Computed values

## *CH3CHC(O)CCHC + *O → *CH2CHC(O)CCHC + *OH on Mo(110)
rev-vdW-DF2 results
remark: this method missed its lab check
activation energy relative to the separately adsorbed reactants: 1.42 eV

## reaction Ru(C2H5)Cp(CO)2* + H* → RuCp(CO)2* + C2H6* on Ru(0001) precovered with 10.1 H per nm², lateral cell area: 1.59 nm²
r²SCAN+rVV10//rev-vdW-DF2 results
remark: the same calculation in rev-vdW-DF2 missed its lab check on clean surfaces' barriers; the barrier may be too high, as the path starts above the reactants' lowest state; the search may have missed a lower arrangement of the layer
activation energy relative to the separately adsorbed reactants: 1.21 eV

## the reaction CHCHCHCHCCHO* + O* → CCHCHCHCCHO* + OH* on Ir(211)
RPBE//rev-vdW-DF2 results
remark: a much lower path may exist
activation energy relative to the separately adsorbed reactants: 2.35 eV

## the reaction Rh(CH3)F5* + H* → RhF5* + CH4* on Rh(111)
optB88-vdW//rev-vdW-DF2 results
remark: the same calculation in rev-vdW-DF2 missed its lab check; the saddle is only one stage's, and another may be higher; a much lower path may exist; DFT didn't follow the whole path
activation energy relative to the separately adsorbed reactants: 1.24 eV